Computed values

[PBE] ordered Hf0.5Ti0.5B (space group P21/m): near-Fermi-level density of states (DOS, window half-width ≈ 0.4 eV) = 0.537 states/eV per atom
[PBE] ordered Mg0.5Zn0.5GeO3 (space group R3): cell length a = 5.025 Å, c = 14.02 Å, density = 5.378 g/cc, ⟨d_NN⟩ = 1.927 Å, average distance from Ge to its 6 nearest neighbors = 1.933 Å
[LDA] SnAlCuO4 (space group Imma): E_form = -1.82 eV per atom
[LDA] VTiSi4 (space group P2/c): near-Fermi-level density of states (DOS, window half-width ≈ 0.4 eV) = 0.392 states/eV per atom
[MACE-MPA-0 (machine-learned potential)] NiPdGe2 (space group Pmn21) (remark: without LO-TO splitting): maximum zone-center phonon frequency (no LO-TO splitting) = 240 cm^-1
[optB88-vdW] HfTiGe2Te8 (space group Cm): theoretical band gap = 0.18 eV
[r2SCAN] CuPt-ordered In2PAs (space group R3m), (11-20) surface, 4.2 Å film: E_vac − E_CBM = 3.49 eV
[PBEsol] ordered Hf0.25Ti0.75Si (space group Pm), Ta dopant on a Hf site (Ta_Hf), substituted fraction x = 1/4: cell length a = 5.020 Å, cell length b = 3.651 Å, c = 6.529 Å, mean dopant-site bond length (CN = 7) = 2.647 Å, volume change per atom = -0.871 %